Simulation summary

gaseous CoCl(CO) (name: carbonylchlorocobalt) was studied in binary-encounter-Bethe (BEB) theory on Hartree-Fock orbitals with an ωB97M-V threshold (remark: not checked against measurements; Hartree-Fock's electronic state may differ from DFT's), where its total ionisation cross section σ$_{ion}$ for 10 eV electrons equals 0.0445 Å², its total ionisation cross section σ$_{ion}$ for 12 eV electrons equals 0.169 Å², its total ionisation cross section σ$_{ion}$ for 15 eV electrons equals 0.988 Å², its total ionisation cross section σ$_{ion}$ for 20 eV electrons equals 2.61 Å², its total ionisation cross section σ$_{ion}$ for 30 eV electrons equals 5.18 Å² and its total ionisation cross section σ$_{ion}$ for 50 eV electrons equals 7.52 Å².
Within binary-encounter-Bethe (BEB) theory on Hartree-Fock orbitals with an ωB97M-V threshold, gaseous WO2(NMe2)2 (name: bis(dimethylamido)dioxotungsten) (remark: not checked against measurements; Hartree-Fock's electronic state may differ from DFT's) is found to have a total ionisation cross section σ$_{ion}$ for 10 eV electrons of 0.251 Å², a total ionisation cross section σ$_{ion}$ for 12 eV electrons of 0.648 Å², a total ionisation cross section σ$_{ion}$ for 15 eV electrons of 1.84 Å², a total ionisation cross section σ$_{ion}$ for 20 eV electrons of 5.90 Å², a total ionisation cross section σ$_{ion}$ for 30 eV electrons of 12.7 Å² and a total ionisation cross section σ$_{ion}$ for 50 eV electrons of 18.9 Å².
gaseous GaBr3(py) (name: tribromo(pyridine)gallium) was studied in binary-encounter-Bethe (BEB) theory on Hartree-Fock orbitals with an ωB97M-V threshold (remark: not checked against measurements), where its total ionisation cross section σ$_{ion}$ for 10 eV electrons equals 0.0427 Å², its total ionisation cross section σ$_{ion}$ for 12 eV electrons equals 1.26 Å², its total ionisation cross section σ$_{ion}$ for 15 eV electrons equals 4.93 Å², its total ionisation cross section σ$_{ion}$ for 20 eV electrons equals 10.6 Å², its total ionisation cross section σ$_{ion}$ for 30 eV electrons equals 18.3 Å² and its total ionisation cross section σ$_{ion}$ for 50 eV electrons equals 24.4 Å².
Within binary-encounter-Bethe (BEB) theory on Hartree-Fock orbitals with an ωB97M-V threshold, gaseous CdI (name: cadmium monoiodide) (remark: not checked against measurements) is found to have a total ionisation cross section σ$_{ion}$ for 10 eV electrons of 0.505 Å², a total ionisation cross section σ$_{ion}$ for 12 eV electrons of 1.87 Å², a total ionisation cross section σ$_{ion}$ for 15 eV electrons of 3.84 Å², a total ionisation cross section σ$_{ion}$ for 20 eV electrons of 6.04 Å², a total ionisation cross section σ$_{ion}$ for 30 eV electrons of 8.52 Å² and a total ionisation cross section σ$_{ion}$ for 50 eV electrons of 9.96 Å².
gaseous Cr(CO)6 (name: hexacarbonylchromium) was studied in binary-encounter-Bethe (BEB) theory on Hartree-Fock orbitals with an ωB97M-V threshold (remark: not checked against measurements; its ionization threshold is unsure; Hartree-Fock's electronic state may differ from DFT's), where its total ionisation cross section σ$_{ion}$ for 10 eV electrons equals 0.500 Å², its total ionisation cross section σ$_{ion}$ for 12 eV electrons equals 1.08 Å², its total ionisation cross section σ$_{ion}$ for 15 eV electrons equals 1.82 Å², its total ionisation cross section σ$_{ion}$ for 20 eV electrons equals 3.90 Å², its total ionisation cross section σ$_{ion}$ for 30 eV electrons equals 9.62 Å² and its total ionisation cross section σ$_{ion}$ for 50 eV electrons equals 15.6 Å².
gaseous Si3H8 (name: trisilane) was studied in binary-encounter-Bethe (BEB) theory on Hartree-Fock orbitals with an ωB97M-V threshold (remark: not checked against measurements), where its total ionisation cross section σ$_{ion}$ for 10 eV electrons equals 0.00447 Å², its total ionisation cross section σ$_{ion}$ for 12 eV electrons equals 0.469 Å², its total ionisation cross section σ$_{ion}$ for 15 eV electrons equals 2.23 Å², its total ionisation cross section σ$_{ion}$ for 20 eV electrons equals 5.63 Å², its total ionisation cross section σ$_{ion}$ for 30 eV electrons equals 10.1 Å² and its total ionisation cross section σ$_{ion}$ for 50 eV electrons equals 12.8 Å².
Within binary-encounter-Bethe (BEB) theory on Hartree-Fock orbitals with an ωB97M-V threshold, gaseous GeClI2 (name: chlorodiiodogermyl radical) (remark: not checked against measurements) is found to have a total ionisation cross section σ$_{ion}$ for 10 eV electrons of 0.185 Å², a total ionisation cross section σ$_{ion}$ for 12 eV electrons of 1.28 Å², a total ionisation cross section σ$_{ion}$ for 15 eV electrons of 4.15 Å², a total ionisation cross section σ$_{ion}$ for 20 eV electrons of 8.43 Å², a total ionisation cross section σ$_{ion}$ for 30 eV electrons of 13.3 Å² and a total ionisation cross section σ$_{ion}$ for 50 eV electrons of 16.2 Å².
gaseous FeI(CO)4 (name: tetracarbonyliodoiron) was studied in binary-encounter-Bethe (BEB) theory on Hartree-Fock orbitals with an ωB97M-V threshold (remark: not checked against measurements; Hartree-Fock's electronic state may differ from DFT's), where its total ionisation cross section σ$_{ion}$ for 10 eV electrons equals 0.323 Å², its total ionisation cross section σ$_{ion}$ for 12 eV electrons equals 1.46 Å², its total ionisation cross section σ$_{ion}$ for 15 eV electrons equals 3.12 Å², its total ionisation cross section σ$_{ion}$ for 20 eV electrons equals 5.66 Å², its total ionisation cross section σ$_{ion}$ for 30 eV electrons equals 10.7 Å² and its total ionisation cross section σ$_{ion}$ for 50 eV electrons equals 15.4 Å².
gaseous Ge(NHMe)4 (name: tetrakis(methylamino)germane) was studied in binary-encounter-Bethe (BEB) theory on Hartree-Fock orbitals with an ωB97M-V threshold (remark: not checked against measurements), where its total ionisation cross section σ$_{ion}$ for 10 eV electrons equals 0.600 Å², its total ionisation cross section σ$_{ion}$ for 12 eV electrons equals 1.55 Å², its total ionisation cross section σ$_{ion}$ for 15 eV electrons equals 3.49 Å², its total ionisation cross section σ$_{ion}$ for 20 eV electrons equals 8.41 Å², its total ionisation cross section σ$_{ion}$ for 30 eV electrons equals 16.0 Å² and its total ionisation cross section σ$_{ion}$ for 50 eV electrons equals 22.5 Å².
gaseous H2NCH2CH2NH2 (name: ethylenediamine) was studied in binary-encounter-Bethe (BEB) theory on Hartree-Fock orbitals with an ωB97M-V threshold (remark: not checked against measurements), where its total ionisation cross section σ$_{ion}$ for 10 eV electrons equals 0.116 Å², its total ionisation cross section σ$_{ion}$ for 12 eV electrons equals 0.500 Å², its total ionisation cross section σ$_{ion}$ for 15 eV electrons equals 1.34 Å², its total ionisation cross section σ$_{ion}$ for 20 eV electrons equals 3.35 Å², its total ionisation cross section σ$_{ion}$ for 30 eV electrons equals 6.66 Å² and its total ionisation cross section σ$_{ion}$ for 50 eV electrons equals 9.62 Å².
Within binary-encounter-Bethe (BEB) theory on Hartree-Fock orbitals with an ωB97M-V threshold, gaseous RhH(PF3) (name: hydrido(trifluorophosphine)rhodium) (remark: not checked against measurements; Hartree-Fock's electronic state may differ from DFT's) is found to have a total ionisation cross section σ$_{ion}$ for 10 eV electrons of 0.246 Å², a total ionisation cross section σ$_{ion}$ for 12 eV electrons of 0.708 Å², a total ionisation cross section σ$_{ion}$ for 15 eV electrons of 1.79 Å², a total ionisation cross section σ$_{ion}$ for 20 eV electrons of 3.61 Å², a total ionisation cross section σ$_{ion}$ for 30 eV electrons of 6.89 Å² and a total ionisation cross section σ$_{ion}$ for 50 eV electrons of 10.0 Å².
Within binary-encounter-Bethe (BEB) theory on Hartree-Fock orbitals with an ωB97M-V threshold, gaseous Pt(OAc)2 (name: bis(acetato)platinum) (remark: not checked against measurements; Hartree-Fock's electronic state may differ from DFT's) is found to have a total ionisation cross section σ$_{ion}$ for 10 eV electrons of 0.117 Å², a total ionisation cross section σ$_{ion}$ for 12 eV electrons of 0.442 Å², a total ionisation cross section σ$_{ion}$ for 15 eV electrons of 1.55 Å², a total ionisation cross section σ$_{ion}$ for 20 eV electrons of 4.86 Å², a total ionisation cross section σ$_{ion}$ for 30 eV electrons of 10.8 Å² and a total ionisation cross section σ$_{ion}$ for 50 eV electrons of 16.6 Å².